Calculated properties

According to optB88-vdW, Ga$_{4}$N$_{3}$P (No. 215) has an E$_{mix}$ (ref. GaN and GaP, both F$\bar{4}$3m) of 193.8 meV/atom.